## hexagonal MoN (P63/mmc), under uniaxial strain of -0.5% in the [0001] direction
MACE-MPA-0 (machine-learned potential) results
wavenumber of the lowest-lying optical phonon at the Brillouin zone centre (negative if imaginary): 106.7 cm⁻¹

## GaAl2B2P5 (R3m), on the lattice of GaAl2B2As5
DFT (r2SCAN) results
mean NN distance: 2.215 angstrom
mean first-shell distance at the P site: 2.312 angstrom